First-principles data

## Rb$_2$KAuO [No. 123]
PBEsol+D3(BJ) results
cell volume per atom: 29.0 Å^3/atom

## ordered In$_{0.5}$Al$_{0.25}$Ga$_{0.25}$Sb$_{0.5}$As$_{0.5}$ [No. 6], 1/1 SL
GGA-PBE results
remark: doubtful: it includes the strain energy of another functional's geometry
formation energy: -0.21 eV atom⁻¹

## BiTeF [No. 186]
rSCAN results
cell volume per atom: 27.8 Å^3/atom

## ordered ZnAl$_{0.5}$In$_{0.5}$PS [No. 160], 2/2 SL
SevenNet-l3i5 (machine-learned potential) results
formation energy: -0.59 eV atom⁻¹